Simulation summary

compound; symmetry; system; method; remark; result
amorphous TaB2 with one added Be atom; -; largest-void insertion with ionic relaxation, mean of the per-site values; r²SCAN; a learned potential made the glass; "μ(Be) at the saddle point, lowest-barrier hop 0 μ_B; distance between Be and the closest neighboring atom at the saddle point of the lowest-barrier jump 1.82 Å"
hexagonal niobium disilicide; P6222; migration of the Be interstitial; r²SCAN; -; "μ(Be) at the transition state 0 μ_B; relaxation volume ΔV_rel at the transition state 10.8 Å3; minimum Be-Si distance at the transition state 2.04 Å; minimum Be-Nb distance at the transition state 2.38 Å"